DFT results

Formula & System & Method & Remark & Result \\
\hline
the reaction 31/2 [NiCl2]2(g) + 55/4 SiH4(g) → Ni31Si12(s) + 7/4 SiCl4(g) + 55 HCl(g) & - & ωB97M(2) with measured sublimation enthalpies and rev-vdW-DF2's formation energy of the solid & the same calculation in ωB97M-V missed its lab check & ΔH$_{r}$ at 298 K -39.98 eV \\
thermal atomic layer deposition of TiAl on the Al-terminated (110) surface of γ-TiAl by sequential exposure to Ti(C$_{6}$H$_{6}$)$_{2}$ and Al(CH$_{3}$)$_{3}$ & doses: 10 Pa for 2 s then 100 Pa for 10 s, with 5 s purges & a mean-field microkinetic model on r²SCAN+rVV10//rev-vdW-DF2 (worse than guessing on published processes) & this model missed its lab check; the model has no sink for the precursor's carbon, so any that stays limits growth; saturation is unsure, as dense layers rebuild the surface; the slab's lower magnetic state isn't used; no growth of TiAl, with solid C favoured; that may be false, as this functional puts deposition too far uphill; the co-reactant alone keeps depositing its own metal; not yet steady & net Al gain per ALD cycle at a substrate temperature of 300 °C 0.26 atoms/nm²; net Ti gain per ALD cycle at a substrate temperature of 300 °C 0.00 atoms/nm² \\
electron-induced heterolytic cleavage GaCl$_{3}$(C$_{2}$H$_{4}$) → GaCl$_{2}$(C$_{2}$H$_{4}$)⁺ + Cl⁻ in the gas phase & - & CCSD(T)//ωB97X-D3(BJ) & not checked against measurements & thermochemical reaction threshold ΔE(0 K) 7.74 eV \\
Co(CO)$_{2}$(NO)(N$_{2}$)⁺ → CO⁺ + Co(CO)(NO)(N$_{2}$) (gas phase) & - & ωB97M-V//ωB97X-D3(BJ) & not checked against measurements; spin-contaminated & reaction energy for dissociation at 0 K 8.09 eV \\